SrNi2As2 in I4/mmm was studied in r²SCAN+rVV10, where its density equals 6.60 g/cm³, its energy above competing phases equals -8 meV/atom, its cohesive energy equals 4.32 eV/atom and its states at Fermi level equals 0.63 per eV per atom.

Within r²SCAN, Ga2AlTe3 in C2/m is found to have a density of 4.66 g/cm³, an energy above competing phases of -1 meV/atom and a cohesive energy of 3.14 eV/atom.

ordered CdTe0.5Se0.5 in P-4m2 was studied in r²SCAN+rVV10, where its density equals 5.70 g/cm³, its energy above competing phases equals 14 meV/atom and its cohesive energy equals 2.56 eV/atom.

mercury telluride (HgTe) in F-43m was studied in r²SCAN+rVV10, where its density equals 7.83 g/cm³, its energy above competing phases equals -160 meV/atom, its cohesive energy equals 1.76 eV/atom and its states at Fermi level equals 0.00 per eV per atom. Experiment gives it a density of 8.081 g/cm³ (single crystal, 290 K) and a cohesive energy of 1.64 eV per atom.